First-principles data

| Crystal | Method | Remark | Result |
|---|---|---|---|
| a-Sb41Te59 (at.%) | r²SCAN+rVV10 | a learned potential made the glass | density ρ 5.854 g/cm³; Young's modulus (Y) 20.2 GPa; average coordination number 2.60; mean nearest-neighbour bond distance 2.888 Å; energy of formation ΔEf 0.00858 eV atom⁻¹ |
| a-ZnO–SnO2–MgO (44 mol% ZnO, 34 mol% SnO2, 22 mol% MgO) | r²SCAN+rVV10 | a learned potential made the glass | density ρ 5.579 g/cm³; Young's modulus (Y) 116 GPa; mean coordination of the cations 4.90; mean nearest-neighbour bond distance 2.031 Å; energy of formation ΔEf -1.91 eV atom⁻¹ |
| a-Ge28Si20Te30Se22 (at.%) | r²SCAN | a learned potential made the glass | low-frequency dielectric constant 15.7 |
| amorphous Ge23Sb12Se65 | r²SCAN with HSE06's shift | a learned potential made the glass; this method failed a lab check: Tauc gap, between like materials | calculated optical gap E_opt from Tauc extrapolation 1.69 eV |
| a-Ge37As12Se51 (at.%) | r²SCAN+rVV10 | a learned potential made the glass | density ρ 4.586 g/cm³; Young's modulus (Y) 25.0 GPa; average coordination number 2.84; mean nearest-neighbour bond distance 2.431 Å; energy of formation ΔEf -0.129 eV atom⁻¹ |
| a-SnO2–ZnO–HfO2–Ga2O3 (59.8 mol% SnO2, 22.7 mol% ZnO, 14.4 mol% HfO2, 3.1 mol% Ga2O3) | r²SCAN | a learned potential made the glass | low-frequency dielectric constant 14.9 |
| amorphous Mo62B38 alloy (at.%) | r²SCAN | a learned potential made the glass | density ρ 8.673 g/cm³; average coordination number 11.4; mean nearest-neighbour bond distance 2.585 Å; energy of formation ΔEf -0.0748 eV atom⁻¹ |
| a-HfO2-TiO2 (molar ratio 84:16) | r²SCAN+rVV10 | a learned potential made the glass | density ρ 8.732 g/cm³; Young's modulus (Y) 152 GPa; mean coordination of the cations 6.35; mean nearest-neighbour bond distance 2.082 Å; energy of formation ΔEf -3.67 eV atom⁻¹ |